FeNi3Pt12 in P4/mmm
functional: r2SCAN
electrons per atom (filled shells, Fe 3d): 6.4
band centre from the Fermi level (filled shells, Fe 3d): -4.10 eV
electrons per atom (filled shells, Ni 3d): 8.7
band centre from the Fermi level (filled shells, Ni 3d): -1.97 eV
electrons per atom (filled shells, Pt 5d): 9.0
band centre from the Fermi level (filled shells, Pt 5d): -3.66 eV